Calculated properties

Calculations on Ag2Mo5 in C2/m, #12 with PET-OMat-S (machine-learned potential) yield an average volume per atom of 16.3 A^3/atom.
Calculations on C10H2I2O2S2 in P21/c (at 6 GPa) with HSE06+D3(BJ) yield a calculated direct gap E_g,dir of 0.799 eV and a hole eff. mass (directional harmonic avg.) of 1.040 m_e.